Simulation summary

lithium niobate-type MgTiO₃, +1% biaxial strain in the (10-10) plane by DD-r2SCANH => calculated direct band gap 6.046 eV [observed: unstrained MgTiO3 (R-3): band gap 3.7 eV (298 K)]
Li2SnGeSe2S2 [Cm] by DFT (PBEsol) => B_0 27 GPa